Calculated properties

Crystal & Symmetry & System & Method & Remark & Result \\
\hline
IrZr$_{6}$Sb$_{2}$ & P-62m & As on the Sb site, with 8.33% arsenic & DFT-HSE06 & - & electronic density of states near the Fermi level (within about 0.4 eV) 0.553 states/eV per atom \\
CuAgIr$_{3}$Ru$_{5}$ & P3m1 & - & PBEsol+DMFT & - & largest local d moment surviving at long times in the paramagnet 0.450 μB; largest instantaneous d-electron local moment 1.607 μB \\
CuRuYLa & F-43m & (110) slab, t$_{film}$ = 4.9 Å & DFT-HSE06 & - & calculated VBM–CBM gap 0.00 eV \\
kesterite copper zinc germanium sulfide & I-4 & Ta on the Cu site (site 1 of 2), 1 out of 10 & DFT-PBEsol & doubtful: the moment doesn't fit the electron count, so bands are partly filled on this k-mesh & calculated occupied-unoccupied gap 0.000 eV \\
In$_{3}$AsS$_{3}$ & Cm & (010) slab, t$_{film}$ = 10.1 Å & DFT (LDA) & doubtful: it includes the strain energy of another functional's geometry & surface energy γ 0.50 J m-2 \\
GaPd$_{2}$Mg & Fm-3m & (110) slab, t$_{film}$ = 4.4 Å & DFT (LDA) & - & work function 4.34 eV \\
AlPtW$_{4}$MoTi & Pm & - & DFT-PBEsol & - & polycrystalline longitudinal sound velocity 5.251 km s⁻¹; transverse elastic wave velocity in the polycrystal 2.745 km s⁻¹; elastic Debye temperature θ$_{D}$ 368.3 K \\
Ag2Cr2TiSe6 & P-31m & (10-11) surface, 8.3 Å film & DFT-PBEsol & - & E$_{vac}$ − E$_{VBM}$ 5.07 eV \\
PtLaGe$_{2}$ & P2$_{1}$/m & - & vdW-DF3-opt2 & - & electronic density of states near the Fermi level (within about 0.4 eV) 0.391 states/eV per atom \\
CsPbTlBr6 & P312 & (11-20) surface, 11.3 Å film & DFT-HSE06 & - & calculated VBM–CBM gap 2.55 eV \\
Al$_{2}$ZnNi$_{2}$ & P-3m1 & (0001) slab, t$_{film}$ = 4.9 Å & DFT-PBEsol & doubtful & electronic density of states near the Fermi level (within about 0.2 eV) 0.485 states/eV per atom \\
NiY$_{2}$As$_{2}$ & P6$_{3}$/mmc & - & DFT-PBEsol & - & lowest optical-branch frequency at the BZ center (negative for an imaginary mode) 38.14 1/cm \\